compound & symmetry & system & theory & E(ε) − E(0) [meV/atom] & axial stress under uniaxial loading (tensile positive) [GPa] \\
\hline
thorium monosilicide & P6_3/mmc & +1.5% uniaxial deformation along [0001] & PET-OMat-S (machine-learned potential) & 4.242 & 2.636 \\